First-principles data

compound  symmetry  case  method  remark  result
ordered Li2S0.5Se0.5  R-3m, No. 166  bismuth at the sulfur position, 1-in-4 replacement  PBE+D3  -  computed gap between the highest occupied and lowest unoccupied levels 0.000 eV
InAl3PAs2Sb  Amm2, No. 38  -  r2SCAN  -  ρ 5.134 g/cm^3; mean distance to the closest neighbouring atom 2.613 Å; unit-cell parameter a 3.780 Å; cell length b 10.80 Å; lattice parameter c 7.898 Å; average distance from In to its 6 nearest neighbors 2.824 Å
Pb3Si3N8  C2, No. 5  -  PBEsol  -  average distance from Pb to its 4 nearest neighbors 2.139 Å
GaAlN2  P3m1  neutral N vacancy (next to 1 Al and 3 Ga), 32-atom cell  PBEsol  doubtful  net spin magnetic moment per cell 0.120 μB; maximum local spin moment 0.016 μB
Sb2Se3  Pnma  sheet, 2 layers  PBE+D3(BJ)  -  direction-averaged hole mass m_h (harmonic mean) 0.803 m0
ordered Zr0.5Ti0.5Se2  P2/m, No. 10  atomically thin sheet, 3-layer slab  r2SCAN  -  computed E_g 0.00 eV
PtSn2S3Se3  -  neutral sulfur-on-tin antisite defect (next to 3 S and 3 Se) in a sheet, 27-site supercell, all Δμ = 0 relative to the elemental phases  PBE  -  E_form 2.45 eV
Ta2AsP  Imm2  (010) surface, 6.8 Å film  MACE-MPA-0 (machine-learned potential)  -  surface formation energy 2.15 J/m²
ordered MgS0.25Te0.75  P3m1, No. 156  neutral hydrogen at an interstitial site, supercell of 32 atoms  PBE  -  net spin magnetic moment per cell 1 μB; maximum local spin moment 0.318 μB
Sr4H7F  P-43m, No. 215  -  r2SCAN  -  direction-averaged hole mass m_h (harmonic mean) 0.477 m0; G_Hill 27.92 GPa; aggregate Young's modulus Y (VRH) 68.32 GPa; max. Γ phonon freq. (computed cell) 1022 1/cm; ΔH_mix relative to SrF2 (Fm-3m) and SrH2 (Fm-3m) -0.078 meV/atom; Voigt-Reuss-Hill Poisson ratio ν_VRH 0.223
GaSe  C2/m  -  r²SCAN+D3(BJ)  -  average spacing between adjacent layers 5.274 Å
Cd2Zn3S3Te2  R3m  neutral S vacancy (site 2 of 3), 30-atom cell  r2SCAN  -  average nearest-neighbor outward relaxation at the defect site -0.329 Å; greatest distance moved by any host atom 0.488 Å
Al3Pt2Pd2Ge  P1, No. 1  -  r2SCAN  doubtful: it includes the strain energy of another functional's geometry  ΔH_mix relative to Pd4Al3Ge (R3) and Pt4Al3Ge (R3) -18.92 meV/atom
InNi2La2  P4/mbm, No. 127  -  r2SCAN  -  D(E) averaged from about 0.2 eV below to about 0.2 eV above E_F 0.662 states/eV per atom
Mg2SnSiN4  I-4  (100) surface, 11.8 Å film  PBEsol  -  mean distance to the closest neighbouring atom 1.869 Å; film thickness measured between the outermost atomic centers 10.86 Å; minimum atomic pair distance r_min 1.727 Å
TNSe  Cmcm, No. 63  atomically thin sheet, 1 ML  PBE+D3(BJ)  -  mean distance to the closest neighbouring atom 2.469 Å; geometric thickness (center to center of the outermost atoms) 4.407 Å; unit-cell parameter a 3.449 Å; cell length b 15.56 Å